orthorhombic Ni$_2$YB$_2$ (Fddd, orthorhombic), uniaxial [001] strain of +1%; DFT (r2SCAN); distance from Y to its farthest first-shell neighbor: 3.564 Å; mean lateral strain ε$_{lat}$: -0.416 %
orthorhombic MgSiB$_4$ (Pmmm, orthorhombic); DFT (PBEsol); calculated E$_g$: 0.00 eV
hexagonal Co$_3$Re (P6$_3$/mmc, hexagonal); DFT (r2SCAN) (remark: doubtful); formation enthalpy: 0.14 eV/atom
Ni7Al (Fm-3m); OFR2; mean atomic volume: 10.6 A^3/atom